Computed values

crystal; case; theory; remark; shortest I–Ti bond length between adsorbate and surface [Å]
atomic I adsorbed on Si-terminated C54-TiSi2(111) precovered with 17.6 Ti per nm²; periodic surface cell of 1.36 square nanometres; rev-vdW-DF2; the program warned about an electronic state; 2.87